DFT (r2SCAN) run on Br3 Cl1 H3 I2 Li1 Na2 (space group P1, #1) finished: shear modulus (Hill average) = 2.16 GPa, Young's modulus (Hill average) = 5.84 GPa, highest zone-centre vibration of the computed cell = 2434 cm⁻¹, Poisson's ratio (Hill average) = 0.350, longitudinal speed of sound in a polycrystal = 1.849 km/s, transverse speed of sound in a polycrystal = 0.888 km/s
hybrid DFT (HSE06) run on Au1 Ir1 Mn1 Pt1 (space group Pmmm, #47), on the lattice of TiIrPtAu finished: net magnetic moment = 1.3 μB per atom